First-principles data

With HSE06 hybrid DFT, we obtain for the O_N–Si_B pair in h-BN (at the measured lattice, charge +1, spin 1/2, about Cs symmetry, nucleus: O with 2 B at 1.47 Å and 1 Si at 1.75 Å, part of the defect, 1.75 Å from the atom with the most spin) an isotropic ¹⁷O hyperfine coupling a of -74.1 MHz, an axial ¹⁷O hyperfine coupling b (A∥ = a + 2b) of -10.3 MHz, a quadrupole coupling eQVzz/h of ¹⁷O of 4.96 MHz, a field-gradient asymmetry η of 0.73, a net spin on the atom (in its Voronoi cell) of 0.072 electrons and a net s spin on the atom (in its PAW sphere) of 0.008 electrons.
Calculations on the Ta_Hf–O_i pair in Hf1 O4 Zr1 (Pc) (polar orthorhombic phase, Hf and Zr in alternate (001) planes, charge -2, spin 1/2, about C1 symmetry, nucleus: O with 2 Zr at 2.07 to 2.17 Å, 1 Hf at 2.08 Å and 1 Ta at 2.65 Å, 2.65 Å from the atom with the most spin) with DD-PBE0 on HSE06 geometries yield an isotropic ¹⁷O hyperfine coupling a of -3.99 MHz, an axial ¹⁷O hyperfine coupling b (A∥ = a + 2b) of -0.49 MHz, a quadrupole coupling eQVzz/h of ¹⁷O of -1.25 MHz and a net spin on the atom (in its Voronoi cell) of 0.008 electrons.